Calculated properties

We ran rev-vdW-DF2//r2SCAN+rVV10 on the reaction [C2H3O2]* + Ru(EtCp)(dmpd) → dmpd* + [C2H3O2]Ru(EtCp)* (Ru(EtCp)(dmpd) = (2,4-dimethylpentadienyl)(ethylcyclopentadienyl)ruthenium) at a full inhibitor layer of acetic acid (bound by AcOH → C2H3O2* + ½ H2; 7.6 per nm²), less one molecule per cell, on bare Ru(0001) (1.57 nm² cell) (remark: not checked against measurements; from a constrained structure, not a true saddle) and found that its transition-state energy relative to the separated reactants is 4.61 eV and its ΔE‡ (from the adsorbed state) is 5.07 eV. When SiCl2I_ads → SiCl2_ads + I_ads on silicon-terminated NiSi2(111) is calculated with harmonic transition-state theory on rev-vdW-DF2 (remark: this method missed its lab check on barriers), the base-10 logarithm of the forward reaction rate constant in s⁻¹ at 200 °C is 5.1, the base-10 logarithm of the forward reaction rate constant in s⁻¹ at 300 °C is 6.4, the base-10 logarithm of the forward reaction rate constant in s⁻¹ at 400 °C is 7.3 and the log10 of the reverse rate coefficient in s⁻¹ per surface site at 300 °C, for unit coverages of the reacting species is 5.8.